Simulation summary

Within r2SCAN molecular dynamics, one impact of a neutral 14.3 eV Xe atom on clean (111) surface of platinum (θi = 45° from the normal, impact parameters b1 = 1.69 Å and b2 = 0.41 Å (both top-layer Pt), Ts = 0 K, at F_max on the projectile) (remark: one trajectory, not a mean) is found to have a force F exerted on the projectile of 15.5 eV/Å, a distance r from the incident particle to the nearest Pt atom of 2.09 Å, a projectile depth below the topmost host atom (negative if above) of -1.92 Å and an E_kin,proj of 9.85 eV.
Within r2SCAN molecular dynamics, one impact of a neutral 48 eV Ar atom on (0001) surface of graphite (incident along the normal, aimed at a point 0.1 Å from the highest C atom, on a line that passes 0.10 Å from C at the top and 1.36 Å from C at the top, slab at 0 K, at the moment of the greatest force on the projectile) (remark: one trajectory, not a mean) is found to have a force F exerted on the projectile of 51.1 eV/Å, a distance r from the incident particle to the nearest C atom of 1.27 Å, a projectile depth below the topmost host atom (negative if above) of -0.98 Å and an E_kin,proj of 18.37 eV.
Within r2SCAN molecular dynamics, one impact of a neutral 15 eV He atom on clean (100) surface of tungsten (incident along the normal, on a line that passes 0.19 Å from W 1.5 Å below the top and 0.21 Å from W 4.7 Å below the top, slab at 0 K, at the moment of the greatest force on the projectile) (remark: one trajectory, not a mean) is found to have a force F exerted on the projectile of 51.4 eV/Å, a distance r from the incident particle to the nearest W atom of 1.14 Å, a projectile depth below the topmost host atom (negative if above) of 0.40 Å and an E_kin,proj of 0.93 eV.
Within r2SCAN molecular dynamics, one impact of a neutral 25 eV Ar atom on (2×1)-reconstructed silicon (100) surface with one chlorine atom bonded to each dimer atom (incident along the normal, aimed at a point 0.1 Å from the highest Si atom, on a line that passes 0.75 Å from Cl 1.9 Å above the top and 0.10 Å from Si at the top, slab at 0 K, at the moment of the greatest force on the projectile) (remark: one trajectory, not a mean) is found to have a force F exerted on the projectile of 27.9 eV/Å, a distance r from the incident particle to the nearest Cl atom of 1.69 Å, a projectile depth below the topmost host atom (negative if above) of -3.20 Å and an E_kin,proj of 10.75 eV.